r2SCAN gives interstitial Pt in MgAl2O4 spinel in Fd-3m a QTAIM charge of the Pt atom with the defect in the +2 charge state of 0.74 e, a QTAIM charge of the Pt atom with the defect in the +1 charge state of 0.17 e and a QTAIM charge of the Pt atom with the defect in the 0 charge state of -0.39 e.
r2SCAN predicts that the point defect Pt_Zn in MgZnO2 in #26 (ordered phase of the alloy) has a QTAIM charge of the Pt atom with the defect in the +2 charge state of 1.39 e, a QTAIM charge of the Pt atom with the defect in the +1 charge state of 1.08 e, a QTAIM charge of the Pt atom with the defect in the 0 charge state of 0.67 e, a QTAIM charge of the Pt atom with the defect in the -1 charge state of 0.22 e and a QTAIM charge of the Pt atom with the defect in the -2 charge state of -0.43 e.